DFT results

r²SCAN's bands with HSE06's correction to the gap (without spin-orbit coupling) gives ilmenite sodium niobate (temperature: 300, carriers: holes, doping: 19) a calculated band gap of the band structure used of 5.60 eV.
r²SCAN predicts that tetragonal Ca$_{2}$Cu$_{6}$P$_{5}$ (space group I4/mmm) has a magnetic moment of 0.00 μB per atom.
r²SCAN+rVV10 gives tetragonal SrPt$_{2}$Cd$_{4}$(100) surface (space group P4$_{2}$/mnm) a surface energy of 1.04 J m⁻².
r²SCAN+U gives orthorhombic sodium ozonide (NaO$_{3}$) (space group Imm2) a magnetic moment of 0.00 μB per atom.
r²SCAN+rVV10 predicts that hexagonal Y$_{10}$Sn$_{3}$Te$_{3}$ (space group P-62m) has a formation energy per atom of -1.02 eV atom⁻¹.
Experiment gives CdS (F-43m) a band gap of 2.53 eV (zincblende, 300 K, direct). r²SCANh gives zincblende cadmium sulfide a calculated VBM–CBM gap of 2.13 eV.
HSE06 predicts that trigonal barium tetragermanate (BaGe$_{4}$O$_{9}$) (space group P321) has a formation energy per atom of -1.98 eV atom⁻¹.
the bands' velocities (r²SCAN, with PBEsol's spin-orbit correction) predicts that tetragonal Zr$_{4}$Ir (space group I4/m) has an unscreened free-carrier plasma energy (r2SCAN meta-GGA, any SOC correction included) of 4.02 eV.
r²SCAN gives hexagonal La$_{5}$Pb$_{3}$As (space group P6$_{3}$/mcm) a formation energy per atom of -1.05 eV atom⁻¹.
r²SCAN+rVV10 gives monoclinic SnGeTe$_{2}$ (space group Pm) a lattice thermal conductivity κ$_{a}$ at 300 K from r2SCAN BTE calculations of 2.19 W/(m·K), a κ$_{L}$ along b at 300 K (r2SCAN, phonon BTE) of 2.93 W/(m·K), a r2SCAN BTE lattice thermal conductivity along c at 300 K of 2.19 W/(m·K), a mean free path above which phonons carry half of the heat at 300 K (Boltzmann transport, r²SCAN) of 8.8 nm, an average lattice thermal conductivity κ$_{L}$ at 300 K without isotope scattering (Boltzmann transport equation, r2SCAN) of 2.47 W/(m·K) and a Γ$_{4ph}$/Γ$_{total}$ of heat-carrying phonons at 300 K (r2SCAN, BTE) of 13.1 %.
r²SCAN predicts that Zr5NbC6 (space group C2/m) has a magnetic moment of 0.00 μB per atom.
r²SCAN gives a (103) slab of DyFe2Si2 (space group I4/mmm, no. 139) a surface energy of 1.65 J m⁻².
r²SCAN gives LiAgO (space group I4/mmm) a maximum directional lattice thermal conductivity at 300 K from the Boltzmann transport equation with r2SCAN of 7.27 W/(m·K).
r²SCAN predicts that Zn2InSbO6 (space group R3) has a static dielectric constant of 15.6.
DD-r²SCANH with spin-orbit coupling predicts that tetragonal BeInAlTe$_{4}$ (space group I-4) has an offset of the lowest direct gap above the band gap computed with DD-r²SCANH of 0.14 eV.
r²SCAN predicts that orthorhombic Fe$_{2}$Sc$_{2}$S$_{5}$ (space group Cmc2$_{1}$) has a maximum magnetic moment on an individual atom of 3.34 μ_B, a saturation magnetisation μ_0M_s of 0.00 T and a magnetic energy difference ΔE = E$_{other}$ − E$_{FM}$ (lowest-energy other order) of -36 meV per magnetic atom.
Boltzmann equation in the hybrid HSE06 gives rhombohedral Mg$_{2}$InCr$_{3}$S$_{8}$ (space group R-3m) a coherence (tunnelling) conductivity normalised to total κ$_{L}$ at 300 K (HSE06 + BTE) of 2.27 % and a HSE06-BTE average phonon linewidth normalized by frequency at 300 K of 0.71 %.
In experiments on GaP (zinc-blende, F-43m), the surface energy is 1.9 J/m² ((110) face). r²SCAN predicts that the (10-10) surface of wurtzite GaP (space group P63mc) has a surface energy of 0.78 J m⁻².
a fit to the RPA's screening (on r²SCAN's bands) gives Sb2AsSe2 (space group C2/m) an inverse screening radius of 1.21 Å⁻¹.
HSE06 gives orthorhombic K$_{2}$PdAs$_{2}$ (space group Cmcm) a magnetic moment of 0.00 μB per atom.
r²SCAN+U gives triclinic Cr$_{7}$(PO$_{4}$)$_{6}$ (space group P-1) an incompressibility of 142 GPa.
r²SCAN+rVV10 gives orthorhombic Ca$_{2}$InN (space group Cmcm) an incompressibility of 50 GPa.
r²SCAN gives V5Se4 (space group C2/m) a G-modulus of 42 GPa and an elastic modulus (E) of 102 GPa.
r²SCAN, Reuss's bound at 300 K gives tetragonal AgCu$_{2}$PSe$_{4}$ (space group I-42m) a r2SCAN-calculated K$_{Reuss}$ at 300 K of 62.2 GPa.